DFT results

rev-vdW-DF2 run on hydroxylated wurtzite ZnO(0001), with 5.6 bridging OH per nm², ordered monolayer of the aminosilane C8H21NSi (O-H* + R-SiMe2(NMe2) → O-SiMe2R* + HNMe2, R = butyl), 2.77 molecules per square nanometre, with 1 in the computational cell (remark: this kind of calculation missed its lab check; the polar slab has an unscreened field) finished: adlayer thickness from the outermost atom of the uncoated surface to that of the adsorbates, disregarding hydrogen = 6.1 Å
HSE06 band edges on the r²SCAN+rVV10 line-up run on RuO2/o-Hf0.5Zr0.5O2/RuO2 stack in short circuit ((001)-oriented Pca2_1 film, O-terminated (100) electrodes), 10 cation planes thick, ordered alloy, rutile RuO2 strained to fit the film, abrupt single-domain model, polarization counted from cubic fluorite (remark: this method missed its lab check; sensitive to spin) finished: Φ_n (P pointing away from the interface) = 4.01 eV, Φ_n (P pointing toward the interface) = 2.38 eV, φ_Bp at the interface where P points from the electrode into the film = 1.73 eV, depth of the valence-band maximum below the electrode Fermi level (P toward the interface) = 3.36 eV